Within MACE-MPA-0 (machine-learned potential), Cu2ScO4 (#88) (remark: without LO-TO splitting) is found to have a highest zone-center phonon of 571 cm-1.

TiAl2Pt (P4/mmm) was studied in PET-OMat-S (machine-learned potential) (remark: without LO-TO splitting), where its highest zone-center phonon equals 372 cm-1.

Within MACE-MPA-0 (machine-learned potential), WSi8 (#139) is found to have an elastic constant C11 of 115.3 GPa, an elastic constant C12 of 139.0 GPa, an elastic constant C13 of 130.5 GPa, an elastic constant C33 of 235.8 GPa and an elastic constant C44 of 37.91 GPa.

Within DFT-r2SCAN, Al2MnV3C2 (#156) is found to have a density of states within about 0.2 eV of the Fermi level of 0.427 states/eV per atom, a spin polarisation near the Fermi level of -22.89 % and a largest spin moment on one atom of 2.396 μB.